Simulation summary

[PBEsol on HSE06 geometries] alpha-Al2O3 (space group R-3c), Zn on Al's site next to a vacancy of Al, charge -1, spin 3/2, about C1 symmetry, nucleus: Al with 6 O at 1.82 to 2.00 Å, 3.71 Å from the atom with the most spin, mean of 2 alike (remark: the ground state is unsure): quadrupole coupling constant CQ(²⁷Al) = 3.51 MHz, spin-up minus spin-down electron count in the atom's Voronoi cell = -0.003 electrons
[DD-PBE0 on HSE06 geometries] wurtzite AlN (space group P63mc), Co on Al's site, charge +1, spin 5/2, about C3v symmetry, nucleus: Al with 4 N at 1.88 to 1.94 Å, 3.1 Å from the atom with the most spin, mean of 3 alike: quadrupole coupling constant CQ(²⁷Al) = 6.42 MHz, spin-up minus spin-down electron count in the atom's Voronoi cell = 0.012 electrons